Computed values

Ag2ZnSiTe4 (space group I-4)
functional: r2SCAN+rVV10
calculated band gap Eg: 1.10 eV

BaZnPb (space group P63/mmc)
functional: r2SCAN+rVV10
calculated band gap Eg: 0.00 eV

cadmium polonide (space group No. 216)
functional: HSE
calculated band gap Eg: 0.14 eV

CdMgSe₄Zn₂ (space group No. 121)
functional: HSE
calculated band gap Eg: 2.43 eV

LaRhS3 (space group Pnma)
functional: DD-RSH-CAM with spin-orbit coupling
calculated band gap Eg: 1.12 eV

AlCu₃S₄ (space group No. 121)
functional: HSE
calculated band gap Eg: 0.00 eV

orthorhombic praseodymium gallate
functional: DD-RSH-CAM
remark: 4f levels left out
calculated band gap Eg: 6.66 eV

α-hafnium oxide phosphate (space group No. 12)
functional: DD-r2SCANH with spin-orbit coupling
calculated band gap Eg: 8.64 eV

NbO₄Si (space group No. 141)
functional: HSE
calculated band gap Eg: 2.27 eV

Ga2TeSe2 (space group I41md)
functional: r2SCANh
calculated band gap Eg: 2.68 eV

CdI₄Li₂ (space group No. 121)
functional: HSE
calculated band gap Eg: 3.95 eV

LiN₅Ti₄ (space group No. 87)
functional: r²SCAN
calculated band gap Eg: 0.00 eV

Cu₂Se₃Si (space group No. 9)
functional: HSE
calculated band gap Eg: 1.46 eV

Ag₂LiP₂Pr (space group No. 164)
functional: HSE
remark: 4f levels left out
calculated band gap Eg: 0.10 eV

N₃PTi (space group No. 15)
functional: GW (G₀W₀@r2SCAN)
calculated band gap Eg: 1.64 eV

scandium monobromide (space group No. 166)
functional: r2SCAN+D4
calculated band gap Eg: 0.00 eV